Calculations on Ru<sub>3</sub>Ge (P6<sub>3</sub>/mmc) with TASK yield an electronic DOS in a window of about ±0.2 eV centered on the Fermi energy of 1.384 states/eV per atom.

Calculations on Mn<sub>2</sub>WVTa<sub>4</sub> (P4/mmm) (biaxial ε<sub>∥</sub> = +3%, (001) plane) with PET-MAD-S 1.6 (machine-learned potential) yield an average volume per atom of 16.0 Å³/atom.

Calculations on Sn<sub>2</sub>ZnNi<sub>9</sub> (P4/mmm) with DFT-PBEsol yield an average volume per atom of 11.9 Å³/atom.

Calculations on C<sub>6</sub>H<sub>5</sub>BrN<sub>2</sub> (P-1) (under 1 GPa) with DFT (LDA) (remark: doubtful) yield an electron band mass of 5.33 m0.

With DFT-r2SCAN, we obtain for SnGe<sub>3</sub>Pb<sub>6</sub> (I-4m2) (biaxial ε<sub>∥</sub> = +3%, (001) plane) a computed E<sub>gap</sub> of 0.00 eV.

With mBEEF, we obtain for CaIrO3 (P6322) (at 4 GPa) an electronic DOS in a window of about ±0.2 eV centered on the Fermi energy of 0.539 states/eV per atom.

With PET-OMat-S (machine-learned potential), we obtain for IrPt4Al5 (P4/mmm) an average volume per atom of 14.5 Å³/atom.

Calculations on Al<sub>2</sub>InAg<sub>3</sub>Se<sub>6</sub> (I-4) (under 4 GPa) with DFT-r2SCAN yield a volume strain ε<sub>V</sub> of -6.002 %.

With DFT-PBEsol, we obtain for Pt<sub>5</sub>CoFe (R3m) (uniaxial strain ∥ [0001]: +1.5%, transverse dimensions constant) a computed E<sub>gap</sub> of 0.00 eV.

With PET-OMAD-S (machine-learned potential), we obtain for NiRbO<sub>6</sub>I (P312) an average volume per atom of 15.5 Å³/atom.

With PET-OMat-S (machine-learned potential), we obtain for YbRbSe<sub>2</sub> (P6<sub>3</sub>/mmc) a Hill-averaged shear modulus G<sub>H</sub> of 22.05 GPa, an E<sub>VRH</sub> of 55.00 GPa, a C11 of 68.61 GPa, a C12 of 22.68 GPa, a C13 of 19.42 GPa and a C33 of 66.30 GPa.

Calculations on C<sub>4</sub>H<sub>8</sub>N<sub>3</sub>O<sub>4</sub>P (P1) with r2SCAN+D3(BJ) (remark: doubtful) yield an electron band mass of 4.68 m0.